DFT results

## surface reaction CH₂C(C)CH₂* + O* ⟶ CH₂C(C)CH* + OH* on the Ru(10-11) slab
rev-vdW-DF2 results
transition-state C–H bond length for the bond being broken: 1.46 angstrom
dTS(H-O), forming bond: 1.27 angstrom
imaginary frequency of the transition state (magnitude, rigid slab): 1684 cm-1
total net Bader charge of the adsorbed species in the TS geometry: -1.56 e
ΔZPE‡ (forward): -0.19 eV